{"formula": "FeCo8", "sg": "I4/mmm", "xc": "r²SCAN", "net magnetic moment μ [μB/atom]": 1.94}
{"formula": "CuFeLa2O6", "sg": "R-3", "xc": "HSEsol", "calculated bandgap energy [eV]": 1.43}
{"formula": "CdSSeZn", "sg": "R3m", "xc": "r2SCAN+rVV10", "net magnetic moment μ [μB/atom]": 0.00}
{"formula": "C4IrSc3", "sg": "C2/m", "xc": "r²SCAN", "elastic shear modulus [GPa]": 132, "Young's modulus of elasticity [GPa]": 326}